First-principles data

Formula	Space group	System	Functional	Remark	Result
triclinic C6H2B2Cl2S4	P-1, #2	under an applied pressure of 2 GPa	HSE06+D3	doubtful	conduction-band effective mass 2.75 m0
A15 Nb3Au	-	-	rSCAN	-	density of electronic states g(E) within roughly 0.2 eV on either side of the Fermi level 1.443 states/eV per atom